Simulation summary

r2SCAN+rVV10 gives RbAmS2 [P63/mmc] a magnetic moment at the Am site of 5.88 Bohr magnetons and a magnetic moment at the S site of -0.12 Bohr magnetons.
r²SCAN predicts that Zn3AgNi2 [P4/mmm] has a partial DOS of Ni 3d states at E_F per eV and Ni atom of 0.46, a partial DOS of Ag 4d states at E_F per eV and Ag atom of 0.044 and a partial DOS of Zn 3d states at E_F per eV and Zn atom of 0.007.